r²SCAN predicts that LaAg3In2 intermetallic (#65) has a ρλ product along the least favorable axis of 17.2 ×10⁻¹⁶ Ω m². r²SCAN predicts that sodium phosphide (NaP2) (#12) has an energy offset between the first and second valence bands of 1.45 eV. r²SCAN gives ScRuIrSi (F-43m) an average Bader volume per Sc atom of 8.6 Å^3, an average Bader volume per Ru atom of 16.5 Å^3, an average Bader volume per Ir atom of 19.7 Å^3 and an average Bader volume per Si atom of 11.8 Å^3. r2SCAN+rVV10 predicts that Ni2(m-dobdc) (C8H2Ni2O6) has a single-crystal elastic constant C11 of 30.7 GPa, a single-crystal elastic constant C12 of 25.4 GPa, a single-crystal elastic constant C13 of 6.0 GPa, a single-crystal elastic constant C33 of 37.6 GPa, a single-crystal elastic constant C44 of 18.6 GPa and a single-crystal elastic constant C14 of 5.0 GPa. r2SCAN+rVV10 gives C5H8Cu2N4 (#33) an electron effective mass me* along the c direction of 0.86 m_e, an electron effective mass along [010] of 0.98 m_e and an electron effective mass me* along the a direction of 1.2 m_e. r2SCAN+rVV10 predicts that C12H12AuClF6N3P (#2) has an average Bader volume per F atom of 14.8 Å^3. r2SCAN+U predicts that CuNa4O6Po (#15) has an average Bader volume per Na atom of 8.0 Å^3, an average Bader volume per Cu atom of 11.1 Å^3, an average Bader volume per Po atom of 12.1 Å^3 and an average Bader volume per O atom of 15.5 Å^3. r²SCAN gives Mo3OsBe8 (P3m1) a Drude plasma energy ħΩ_p of 4.08 eV, a root mean square (RMS) electron velocity on the Fermi surface of 5.06 ×10⁵ m/s, a product of resistivity and mean free path of 15.8 ×10⁻¹⁶ Ω m², a lowest plasma frequency ωp of 3.84 eV, a maximum plasma energy ħω_p of 4.51 eV and a ρ0λ along the best axis of 13.4 ×10⁻¹⁶ Ω m².